formula & space group & theory & compression modulus [GPa] \\
\hline
titanium tin oxide (TiSn$_2$O$_6$) & P4$_2$/mnm, #136 & r²SCAN+rVV10 & 222 \\
TlPb intermetallic & P4/mmm, #123 & DFT-r2SCAN & 38 \\
V$_3$CAs & Cmcm, #63 & DFT-PBEsol & 209 \\
calcium beryllium oxide (CaBeO$_2$) & I-42d, #122 & DFT-r2SCAN & 137 \\
In$_2$Te$_2$S & Imm2, #44 & r²SCAN+rVV10 & 25 \\
strontium zinc oxide (Sr$_2$Zn$_3$O$_5$) & Immm, #71 & DFT-r2SCAN & 124 \\
strontium tantalum oxide (SrTa$_2$O$_6$) & C2/c, #15 & r²SCAN+rVV10 & 121 \\
ordered Mg$_{0.25}$Zn$_{0.75}$Se & P-43m, #215 & DFT-r2SCAN & 61 \\